Simulation summary

formula, symmetry, system, method, remark, result, experiment
orthorhombic AgAuCuTe4V, "P222, #16", -, r2SCAN, -, lowest zone-center optical phonon frequency (negative if imaginary) 37.47 cm⁻¹, -
trigonal HfMo3S6Te2, "P3m1, #156", -, rev-vdW-DF2, doubtful: it includes the strain energy of another functional's geometry, E_f -0.89 eV atom⁻¹, -
tetragonal AgGaHg2Te4, "I-42m, #121", +1.2% (001) biaxial strain, r2SCAN, -, lattice strain Δd/d_0 of the (001) planes -1.668 %, -
tetragonal BrIK4O, "I4mm, #107", -, HSE06, -, density ρ 2.656 g/cm^3; mean nearest-neighbor separation 2.856 Å; a-axis lattice constant 5.253 Å; c 17.19 Å; mean radius of the first coordination shell around the potassium site 2.608 Å, -
orthorhombic GaNiZn, "Pmmm, #47", -, PBEsol, -, E_f -0.28 eV atom⁻¹, -
cubic GaHfNiPt, "F-43m, #216", -, r2SCAN, -, mean atomic volume 15.2 A^3/atom, -
AlGaN2, R3m, -, B1WC, -, calculated minimum direct band gap 3.798 eV, -
cubic AgPt4Sr, "F-43m, #216", -, HSE06, -, calculated bandgap 0.00 eV, -
hexagonal CsNaPRb, "P6_3mc, #186", -, LDA, -, highest zone-center phonon frequency of the computed cell 180.6 cm⁻¹; energy relative to the composition-weighted average of Rb2NaP and Cs2NaP in their P63/mmc forms 6.996 meV per atom, -
tetragonal Mo5Sb2Ti, "P-4m2, #115", -, HSEsol, -, mean atomic volume 15.9 A^3/atom, -
cubic AlCo4Nb, "F-43m, #216", -, LDA, -, E_f -0.34 eV atom⁻¹, -
RbBaSrO6Br, R3m, -, PBEsol, -, mean atomic volume 16.9 A^3/atom, -
monoclinic AuOSY, "Cm, #8", -, HISS+SOC, -, calculated bandgap 2.93 eV, -
monoclinic AlAuSe2, "C2/m, #12", -, HSEsol, -, calculated bandgap 1.80 eV, -
Au2HgSnTe4, I-42m, -, TPSS, doubtful: it includes the strain energy of another functional's geometry, E_f -0.04 eV atom⁻¹, -
ZrIrLiAl, F-43m, -, LDA, -, mean density of states in a window of roughly ±0.2 eV centred on E_F 0.910 states/eV per atom; average electron speed at the Fermi level 2.578 10⁵ m/s, -
rhombohedral SSe2Sn4Te, "R3m, #160", same cell size and shape as Ge4SSe2Te, optB88-vdW, -, mean density of states in a window of roughly ±0.2 eV centred on E_F 0.145 states/eV per atom, -
orthorhombic InN3Sc2, "Immm, #71", "+3% [100] uniaxial strain, lateral dimensions fixed", r2SCANh, -, calculated minimum direct band gap 2.774 eV, -
In3Al2P2As3, R3m, -, HSE06, -, calculated bandgap 1.40 eV, -
trigonal AlW2, "P-3m1, #164", -, HISS+SOC, -, mean density of states in a window of roughly ±0.2 eV centred on E_F 0.391 states/eV per atom; average electron speed at the Fermi level 6.928 10⁵ m/s, -
Lu2NBi, P4/nmm, on the lattice of La2NBi, r2SCAN+SOC, -, mean density of states in a window of roughly ±0.2 eV centred on E_F 0.071 states/eV per atom, -
Mo2CoP, Amm2, on the lattice of Ta2CoP, HISS, -, mean density of states in a window of roughly ±0.2 eV centred on E_F 0.222 states/eV per atom; average electron speed at the Fermi level 3.264 10⁵ m/s, -
3C-silicon carbide, -, -, HSE06, -, calculated minimum direct band gap 5.722 eV, "smallest direct gap 5.8 eV (3C, X5v-X1c critical point transition, assigned with band calculation, reflectivity)"
Y2FeZnC, P4/mmm, -, PET-OMat-S (machine-learned potential), -, lowest zone-center optical phonon frequency (negative if imaginary) 55.50 cm⁻¹, -
ZrVW, P4/nmm, on the lattice of TiVW, r2SCAN, -, "mean density of states in a window of roughly ±0.2 eV centred on E_F 1.041 states/eV per atom; orientationally averaged unscreened plasma frequency 5.646 eV; ħω_p,ab 6.200 eV; bare c-axis plasma frequency ω_p,c 4.332 eV; orientation-averaged ρλ product 6.819 10⁻¹⁶ Ω m²; basal-plane resistivity scaling figure of merit (ρ_0λ) 5.595 10⁻¹⁶ Ω m²", -
rhombohedral AuO2Sc, "R-3m, #166", -, SevenNet-0 (machine-learned potential), -, C44 12.61 GPa; polycrystalline Poisson's ratio ν (Hill average) 0.391; longitudinal sound velocity v_l (polycrystalline) 4.737 km s⁻¹; polycrystalline shear wave velocity 2.006 km s⁻¹; Debye temperature (elastic) 278.5 K, -
orthorhombic LiNOZr, "Pmmn, #59", -, LDA, -, average electron effective mass 0.68 mₑ, -
orthorhombic AlBi2Ga3P2, "Amm2, #38", -, PBEsol, -, lowest zone-center optical phonon frequency (negative if imaginary) 26.05 cm⁻¹; average lattice thermal conductivity at room temperature 9.383 W/m-K; average κ_L at room temperature (isotopically pure) 9.446 W/m-K, -
Sr4SnS5, R-3m, -, PBEsol, -, hole effective mass (harmonic mean over directions) 3.551 mₑ; G_H 33.09 GPa; Hill-averaged Young's modulus 82.61 GPa; C11 95.47 GPa; C12 28.48 GPa, -
In4Se5S, Cm, +2.4% uniaxial strain along [010], LDA, -, calculated bandgap 0.00 eV, -
tetragonal Ba4BrSbSe2, "I4/mmm, #139", -, r2SCAN+rVV10, -, calculated bandgap 0.81 eV, -
Be2SnSiAs4, I-4, +0.8% biaxial strain in the (110) plane, HSE06, -, calculated bandgap 1.26 eV, -